Calculations on a neutral C-on-Si antisite (next to 4 C) in CSi₂ (space group P3m1) (24-atom cell) with DFT-PBE yield a D(E) averaged from about 0.4 eV below to about 0.4 eV above E_F of 0.216 states/eV per atom.

Calculations on Ru₂SiZn (space group P4/mmm) with PET-OMat-S (machine-learned potential) yield an atomic volume of 13.2 Å³ per atom.

With revTPSS, we obtain for a 2D sheet of AlGa₂In₃Se₆ (remark: doubtful) an electron affinity of 3.97 eV.

With DFT-r2SCAN, we obtain for the neutral H interstitial in C₄GeSi₅ (space group Cm) (30-atom cell, from the pure elements) a formation energy of 0.63 eV.

With HSE06@PBE, we obtain for a (100) slab of zinc oxide (space group P4₂/mnm) (11.1 Å film) an electron affinity of 4.49 eV. In the lab, ZnO (P63mc) shows an electron affinity of 4.35 eV (approximate).

Calculations on a (111) film of LaBi3 (about 9 Å thick, with Pb for the outermost Bi) with DFT-PBE yield a mean nearest-neighbor separation of 3.366 Å, a height difference Δz between the highest and lowest atoms of 5.858 Å and a minimum distance d_min from a substitution site to any atom in the rest of the slab of 3.551 Å.

Calculations on a substitutional Al impurity at the Ge site (next to 6 Co and 3 Ti) in Co₃Ge₂SiTi₃ (space group P3) (1 in 6) with PET-OMAD-S (machine-learned potential) yield a ΔE_sub of 0.57 eV.

With DFT-PBEsol, we obtain for a (112̄0) slab of Pb₂SeTe (space group R3̄m) (4.4 Å film) an electron affinity of 3.51 eV.

With optB86b-vdW, we obtain for a 2D sheet of 3R-molybdenum disulfide (space group R3m) (3 layers) a reciprocal of the direction-averaged inverse hole effective mass of 0.759 m₀.

Calculations on a (110) slab of C11b tungsten disilicide (6.9 Å film) with DFT-PBE yield a work function φ of 4.34 eV. When WSi2 (I4/mmm) is measured, the work function is 4.7 eV (300 K).

With DFT (LDA), we obtain for a (112̄0) slab of CSTl₂V (space group P6̄m2) (3.4 Å film) an electron affinity of 3.57 eV.

With DFT-PBE, we obtain for a (101̄0) slab of wurtzite cadmium telluride (space group P6₃mc) (4.0 Å film) an ionization potential (IP) of 5.37 eV. As measured, CdTe (F-43m) has an ionisation energy of 5.8 eV.

Calculations on germanium disulfide (space group P4₂/nmc) with PBE+D3(BJ) (remark: doubtful) yield a static dielectric constant ε_0 of 9.5.

With DFT-PBE, we obtain for a (110) slab of zinc-blende GeSi (6.0 Å film, hydrogen-capped) a nucleus-to-nucleus film thickness excluding hydrogen atoms of 3.903 Å and a smallest separation between two non-hydrogen atoms of 2.410 Å.

Calculations on a (110) slab of AgMg₂Pt (space group P4/mmm) (6.6 Å film) with DFT-PBEsol (remark: doubtful) yield a D(E) averaged from about 0.2 eV below to about 0.2 eV above E_F of 0.399 states/eV per atom.

Calculations on a (112̄0) slab of Al₂GaP₃ (space group P3m1) (7.7 Å film) with optB88-vdW yield an electron affinity of 4.38 eV.

Calculations on a neutral Au vacancy defect in Au₂Cu (space group P3̄m1) (27-atom cell, Au-rich) with PET-OMAD-S (machine-learned potential) yield a formation energy of 0.80 eV.

Calculations on a (112̄0) slab of hcp aluminum (space group P6₃/mmc) (9.9 Å film) with SCAN (remark: doubtful: it includes the strain energy of another functional's geometry) yield a surface energy γ of 1.13 J m-2. In the lab, Al (phase not stated) shows a mean surface energy of 1.08 J/m² (at melting point).

Calculations on Se₄Te₂Ti₂Zr (space group C2/m) with rev-vdW-DF2 yield a formation energy from the elements of -1.09 eV per atom.

Calculations on S₃SeW₂ (space group P3m1) with DFT-HSE06 yield a calculated largest E_g near the Fermi energy of 1.400 eV and a calculated E_gap (HOMO-LUMO) of 1.400 eV.

Calculations on MoCrC2 (space group P-3m1) with SevenNet-0 (machine-learned potential) yield a formation energy from the elements of 0.03 eV per atom.

Calculations on CaO₆PbTi₂ (space group Pmm2) with DFT-PBEsol yield a formation energy from the elements of -2.83 eV per atom.

With DFT-PBE, we obtain for C₂GeSi₂Sn (space group P3m1) a D(E) averaged from about 0.4 eV below to about 0.4 eV above E_F of 0.124 states/eV per atom.

Calculations on the (10-10) surface of CoFe (space group R-3m) (5.7 Å film) with DFT-PBEsol yield a mean nearest-neighbor separation of 2.379 Å, a slab thickness d between the centres of the outermost atoms of 4.766 Å and a minimum atomic pair distance r_min of 2.328 Å.

With DFT-PBE, we obtain for a substitutional Nb impurity at the Ta site in C15 Co₂Ta (1 in 8) an a-axis lattice constant of 6.721 Å, a mean dopant–neighbour distance over the 16 closest atoms of 2.819 Å and a volume change per atom of 0.012 %.

Calculations on a (100) slab of lithium zinc thiophosphate (space group I4̄) (5.7 Å film) with DFT-PBE yield an electron affinity of 3.36 eV.

Calculations on 2H-SiC (space group P63mc) with PET-OMAD-S (machine-learned potential) yield a formation energy from the elements of -0.27 eV per atom. Experimentally, SiC (phase not stated) has a formation enthalpy of -65.3 kJ/mol (298 K).

Calculations on rock-salt tantalum carbide with r2SCAN+rVV10 yield a D(E) averaged from about 0.2 eV below to about 0.2 eV above E_F of 0.297 states/eV per atom and a mean Fermi velocity ⟨v_F⟩ of 10.13 10⁵ m/s.

With PBE+D3(BJ), we obtain for In6Te2SeS3 (space group Cm) a formation energy from the elements of -0.44 eV per atom.

With DFT (LDA), we obtain for CHfMoN (space group P3m1) a formation energy from the elements of -0.85 eV per atom.

Calculations on a (001)-oriented film of AgZr₂ (about 12 Å thick, with Ti for the outermost Zr) with DFT-r2SCAN yield a work function φ of 4.04 eV.

Calculations on a neutral Sn vacancy defect in GeSe₂Sn (space group Pmc2₁) (32-atom cell, from the pure elements) with PET-OMAD-S (machine-learned potential) (remark: doubtful: it includes the strain energy of another functional's geometry) yield a formation energy of 1.69 eV.